Calculated properties

LAK ΔSCF on r²SCAN geometries gives an In atom (with a share of the trapped electrons; neighbours O at 2.17, 2.18, 2.28, 2.31 and 2.44 Å; nearest metal In at 2.78 Å; 4.45 Å from the defect) at interstitial H (charge -1; as a hydroxyl; nearest metals In at 2.5 Å, In at 2.5 Å, In at 2.7 Å, Zn at 2.8 Å and In at 2.9 Å) in indium zinc oxide (amorphous, 1 In per 1 Zn) (remark: not checked against measurements; a learned potential made the glass; it may ionize in a larger cell; metals trap two of the electrons, and in HSE06 such forms are almost never as stable as charge +1; without the cell's charged background, about 0.2 eV higher per unit of positive charge) an In 3d core-level binding energy shift relative to the In average in the defect-free film of -0.37 eV.

r²SCAN on HSE06 geometries predicts that a defect pair of an yttrium substitutional on hafnium and a niobium substitutional on hafnium (Y_Hf–Nb_Hf) in monoclinic HfO2 (charge +1, spin 1/2, about C1 symmetry, nucleus: O with 2 Hf at 2.14 to 2.16 Å and 1 Y at 2.37 Å, with the most spin) (remark: in a test radical the isotropic part was over 25% off the all-electron value) has a ¹⁷O hyperfine coupling (A_xx + A_yy + A_zz)/3 of -76.8 MHz and an electron–nuclear dipolar coupling constant T for ¹⁷O (A∥ = A_iso + 2T) of -97.9 MHz.

r²SCAN+rVV10 gives the band of the O-H stretch of weakly hydrogen-bonded OH bonded to three La (the higher in wavenumber of 2 such; 2 modes per cell) at the reacting site before the step O-H* + HfCl4 → O-HfCl3* + HCl on (0001)-oriented hexagonal La2O3 with a hydroxylated surface (OH coverage: 10.0 nm⁻²) (lateral cell size 1.2 nm²) (remark: one of several forms of this termination) a mean length of the bonds involved in the stretch of 0.962 Å, a Cartesian force constant of the bonded pair projected onto the bond axis of 49.3 eV/Å² and a H···O hydrogen-bond length of 2.44 Å.

r²SCAN+rVV10 gives one He atom in amorphous In2O3 network (energetically preferred site in one glass model, centered 2.28 Å from the nearest atom of the unperturbed network, closest approach He–In at 2.36 Å, guest at rest) (remark: a learned potential made the glass) a largest harmonic wavenumber of the guest species with the host immobilized of 440 1/cm, a harmonic vibrational frequency of the guest's 2nd highest mode with the glass atoms frozen of 350 1/cm and a 3rd highest harmonic eigenfrequency of the guest with the glass immobilised of 300 1/cm.

HSE06 (relaxed in HSE06) predicts that a single F-for-O substitution in an amorphous oxide with cation composition In:Ga:Zn = 1:1:4 (averaged over sites) (remark: a learned potential made the glass; not checked against measurements; the sites that gave a value needn't be typical) has a Fermi level, counted upwards from the conduction band minimum, at which the ion takes two electrons and parts into a neutral O vacancy and a distant ion (charge +1) of 0.51 eV.

r²SCAN with semicore states predicts that a Zn atom (bonded to 4 O at 1.92 to 1.96 Å) in gallium zinc oxide (amorphous, 2 Ga per 1 Zn) (quenched, defect-free, sample ID 7) (remark: such values missed their lab check; a learned potential made the glass) has a ⁶⁷Zn NMR quadrupolar coupling parameter C_Q of 26.4 MHz.

optB86b-vdW on r²SCAN geometries gives La on W's site in WC (P-6m2) (remark: not checked against measurements; may not be converged with the cell's size) a La impurity formation energy, referenced to bulk La and bulk W of 6.72 eV.

PBEsol predicts that interstitial B at the Σ9 (221)[1-10] symmetric tilt grain boundary in CsCl-type NiAl (GB doped with 1 B per 0.25 nm², tension along z (GB normal) at 0 K, ε_xx = ε_yy = 0, 56-site bicrystal, min. width 4.0 Å, inter-GB distance 14 Å, ε_zz referred to the undoped bicrystal length, σ_zz > 0 for tension) (remark: a lower structure of the boundary may exist; a rearranged structure's, as it has already given way in part) has a normal stress at 18% strain of 15.9 GPa, a normal stress at 21% strain of 17.8 GPa, a normal stress at 24% strain of 19.2 GPa, a normal stress at 24.75% strain of 19.4 GPa, a normal stress at 25.5% strain of 19.1 GPa and a normal stress at 27% strain of 19.0 GPa.

r2SCAN predicts that an O atom (bonded to 1 In and 3 Zn; to 2 In and 2 Zn without the defect; 3.70 Å from the defect) at an O vacancy holding one H (charge -1; as H on metal; the missing O was bonded to 1 In and 3 Zn; nearest metals Zn at 1.9 Å, Zn at 2.1 Å, Zn at 2.1 Å, In at 2.2 Å and Zn at 3.1 Å) in indium zinc oxide (amorphous, 1 In per 3 Zn) (remark: not checked against measurements; a learned potential made the glass; it may ionize in a larger cell; metals trap two of the electrons, and in HSE06 such forms are almost never as stable as charge +1; without the cell's charged background, about 0.2 eV higher per unit of positive charge; with the core hole its sign may differ) has an initial-state O 1s core-level binding energy shift relative to the O average in the defect-free film of -0.13 eV and an O 1s BE shift (initial state only, same atom, defective minus pristine) of -0.20 eV.

RPBE//r²SCAN+rVV10 predicts that the reaction Y(OCH3)* + F* + Si(CH3)3(OCH3)(g) → Y(OCH3)2* + SiF(CH3)3(g) at a top Y atom (originally bonded to 8 F) on YF3(010) surface (lateral cell area of 1.66 nm²) (remark: not checked against measurements) has a reaction energy of the ligand's uptake of 0.19 eV.

DD-r²SCAN predicts that a defect pair of sodium in an interstitial position and substitutional platinum (Na_i–Pt_Si) in diamond cubic Si (Fd-3m, no. 227) (ground-state configuration in each charge state) (remark: the spin is unsure) has a lowest principal value of the defect elastic dipole, q = +1, Fermi energy at the valence-band maximum (expansion positive) of 3.5 eV, an elastic dipole tensor, middle principal component, q = +1, E_F at VBM, positive if the defect expands the lattice of 3.9 eV and a largest principal value of the elastic dipole tensor in charge state +1 with the Fermi level at the VBM (positive for lattice expansion) of 16.3 eV.

r2SCAN gives an In atom (bonded to 5 O; 3.90 Å from the defect) at an O vacancy with one H 2.5 Å away (charge -1; as H on metal; the missing O was bonded to 2 Ga and 1 Zn; the metals nearest to the vacant site are Ga at 1.4 Å, Zn at 1.6 Å, Ga at 2.9 Å, Ga at 3.4 Å and Zn at 3.4 Å) in amorphous mixed oxide of indium, gallium and zinc in the atomic proportions 2:3:1 (remark: such values missed their lab check, which had only other elements; a learned potential made the glass; metals trap two of the electrons, and in HSE06 such forms are almost never as stable as charge +1) a ¹¹⁵In NQCC (C_Q) of 124 MHz and a η_Q of 0.58.

r²SCAN+rVV10 predicts that the reaction AlCl3(g) + H* → AlCl2* + HCl(g) (exchange with a surface group; the molecule's Cl atom bonds to the surface group's H atom, and the rest of the molecule stays on the surface) at a surface N atom on H-passivated GaN(000-1) (0.75 ML H coverage, 1.05 nm² surface cell) (remark: not checked against measurements) has an energy of adsorption before reaction, with negative values for bound states of -3.53 eV and a net reaction energy including product desorption, from separated reactants to separated products of -0.49 eV.

HSE06 predicts that an added N atom (bonded to 2 O at 1.31 to 1.33 Å and 1 Hf at 2.21 Å; 0.6 Å into the amorphous In2O3 from the interface) at an O vacancy with 2 N in place of 2 O beside it (charge +5; spin moment 1 μB; 0.7 Å into the amorphous In2O3 from the interface) in a stack of amorphous HfO2 on amorphous In2O3 (remark: one small model of the interface; includes a wider rearrangement of the stack; an unsure alignment; atoms move off their sites; the defect has rebonded away from its first site) has a nitrogen partial atomic charge (IAO scheme, ground state) of 0.16 e.

HSE06-D3(BJ)//r²SCAN+rVV10 predicts that the etch step (*O)3Si(OSi(CH3)3) + HCl(g) → (*O)3SiCl + Si(CH3)3(OH)(g) (HCl replacing OSi(CH3)3) on a-SiO2 slab with a trimethylsilyloxy surface density of 2.1/nm² and a surface OH density of 2.1/nm² (scission of the 1.59 Å bond at the Si with starting Si-O bonds of 1.59, 1.61, 1.65 and 1.65 Å, in-plane cell area 1.45 nm²) (remark: one patch of a glass that a learned potential made; one site of one small amorphous model) has a theoretical electronic gap of the starting thin slab model, counting surface states of 6.50 eV, a vacuum-aligned HOMO level of the starting slab of -7.68 eV, a lowest unoccupied orbital energy of the initial slab on the absolute vacuum scale of -1.18 eV, a theoretical electronic gap of the thin product slab (surface states included, no gas-phase products present) of 6.55 eV, a position of the slab's highest occupied electronic level after the step and loss of any gaseous product (vacuum level set to zero) of -7.86 eV and a lowest unoccupied energy level of the slab relative to vacuum after the reaction step and removal of any gaseous product of -1.31 eV.

r²SCAN with semicore states gives an In atom (bonded to 6 O at 2.11 to 2.29 Å) in amorphous In-Ga-Zn oxide (In:Ga:Zn = 2:1:3) (defect-free, quenched sample 5) (remark: such values missed their lab check, which had only other elements; a learned potential made the glass) a ¹¹⁵In NQCC (C_Q) of -186 MHz.

optB88-vdW//rev-vdW-DF2 predicts that the reaction cyclo[CH(O)CHCHCHCHCH]* + O* → cyclo[CCHCHCH(O)CHCH]* + OH* on Ir(100) (remark: the same calculation in rev-vdW-DF2 missed its lab check; the barrier may be too low, as DFT didn't follow the whole path; a lower minimum lies just before the saddle) has an activation energy relative to the separately adsorbed reactants of 1.32 eV.

rev-vdW-DF2//r²SCAN+rVV10 gives hydroxylated MgO(111) carrying 13.1 bridging OH per square nanometre, with adsorbed CH4 (non-dissociative adsorption, θ = 1.09 nm⁻²) (remark: not checked against measurements) an adsorbate binding energy E_b (more negative = stronger binding) of -0.11 eV.

DD-PBE0 on HSE06 geometries predicts that a defect pair of hydrogen in an interstitial position and a titanium substitutional on aluminum (H_i–Ti_Al) in wurtzite AlN (charge -2, spin 1, about Cs symmetry, nucleus: Al with 4 N at 1.80 to 1.91 Å, 3.15 Å from the atom with the most spin, mean of 2 alike) (remark: the isotropic part lacks core polarization) has an isotropic ²⁷Al HFCC of 13.6 MHz and a ²⁷Al anisotropic hyperfine constant b (A∥ = a + 2b) of 0.77 MHz.

HSE06 on r²SCAN geometries gives an O atom (bonded to 2 In and 1 Zn; 2.78 Å from the defect) at an O vacancy holding two H (charge 0; as one H on metal and a hydroxyl; the missing O was bonded to 2 In and 1 Ga; nearest metals Ga at 1.9 Å, In at 2.3 Å, In at 2.5 Å, Zn at 3.2 Å and Zn at 3.8 Å) in amorphous mixed oxide of indium, gallium and zinc in the atomic proportions 5:1:6 (remark: such values missed their lab check; a learned potential made the glass; it may ionize in a larger cell) an electric quadrupole coupling constant C_Q of the O-17 nucleus of 6.63 MHz.

RPBE on rescaled rev-vdW-DF2 geometries gives O diffusion into the stepped Rh(211) surface (1.4 O nm⁻², initial state: lowest-energy site ≤ 2.15 Å deep, final state: lowest-energy site 2.15–4.3 Å deep) (remark: not checked against measurements; not the effective barrier, as the route passes a lower minimum that would trap the atom) an energy of the saddle point relative to the starting site, without zero-point energy of 2.06 eV.

rev-vdW-DF2 predicts that PtF6 on Pt(111) (remark: this method missed its lab check on binding energies) has an adsorption free energy in the harmonic approximation at 200 °C and 10 Pa of -1.92 eV, an adsorption free energy in the harmonic approximation at 300 °C and 10 Pa of -1.66 eV and an adsorption free energy in the harmonic approximation at 400 °C and 10 Pa of -1.40 eV.

harmonic transition-state theory on r²SCAN+rVV10//rev-vdW-DF2 predicts that the reaction MoCp(CO)2(NO)* + O* → Mo(cyclo[CCHCHCHCH])(CO)2(NO)* + OH* on Mo(110) precovered with 4.6 O per nm² (simulation cell of 1.75 nm² in the surface plane) (remark: the same calculation in rev-vdW-DF2 missed its lab check on clean surfaces' barriers; the barrier may be too high, as the path starts above the reactants' lowest state; may be too fast, as any rise to the separated fragments isn't counted) has a log10 of the forward rate coefficient in s⁻¹ per surface site at 200 °C, for unit coverages of the reactants of -18.0, a log10 of the forward rate coefficient in s⁻¹ per surface site at 300 °C, for unit coverages of the reactants of -12.5 and a log10 of the forward rate coefficient in s⁻¹ per surface site at 400 °C, for unit coverages of the reactants of -8.6.

HSE06 predicts that V_Al near the SiO2/Al0.25Ga0.75N interface on the polar faces of Al0.25Ga0.75N (d = 5.9 Å from interface 1 on the Al0.25Ga0.75N side, metal-polar Al0.25Ga0.75N (0001) contacting SiO2, 4×N coordination) (remark: one site in one model; not converged with the cell's size; an unsure charge correction; this method missed its lab check) has an E_T,vert(-1→-2) − E_V(Al0.25Ga0.75N) of 2.34 eV, a Franck-Condon shift in the final state of the -1 → -2 charge transition of 0.69 eV, an E_T,vert(-2→-1) − E_V(Al0.25Ga0.75N) of 1.02 eV, a Franck-Condon shift in the final state of the -2 → -1 charge transition of 0.63 eV and a ΔQ between the relaxed geometries of charge states -1 and -2 of 2.5 amu^½ Å.